| compound | space group | theory | result |
|---|---|---|---|
| ordered Ga$_{0.25}$Al$_{0.75}$P$_{0.75}$Sb$_{0.25}$ | Cm, no. 8 | hybrid DFT (HSE06) | calculated band gap 1.02 eV |
| Li$_3$F$_2$Cl | P-3m1, no. 164 | MS1 | V/N 10.9 Å^3/atom |
| ordered Mg$_{0.2}$Hg$_{0.4}$Zn$_{0.4}$Se | I-4m2, no. 119 | hybrid DFT (HSE06) | calculated min. direct gap 1.339 eV |
| NaLi2As | Fm-3m | DFT (r2SCAN) | E$_{form}$ -0.74 eV per atom |